First-principles data

Q: What does PET-OMat-S (machine-learned potential) give for the (001) face of nickel zinc oxide Ni$_{4}$ZnO$_{5}$ in Immm (film 7.3 angstroms in thickness) (remark: not the ground state)?
A: The specific surface energy is 2.0 J/m².

Task: estimate the PET-MAD-S 1.6 (machine-learned potential) result for the (001) face of IrPTe in Pbca (film 12.2 angstroms in thickness).
Answer: specific surface energy 0.7 J/m²

Q: What does SCAN+rVV10 give for the (11$\bar{2}$0) face of ruthenium thallium fluoride RuTlF$_{6}$ in R$\bar{3}$m (film 15.5 angstroms in thickness) (remark: doubtful: it includes the strain energy of another functional's geometry)?
A: The specific surface energy is 0.2 J/m².

Q: What does SOGGA give for the (100) face of scandium rhodium copper silicide ScRhCuSi$_{2}$ in I$\bar{4}$m2 (film 7.7 angstroms in thickness) (remark: doubtful: it includes the strain energy of another functional's geometry)?
A: The specific surface energy is 2.0 J/m².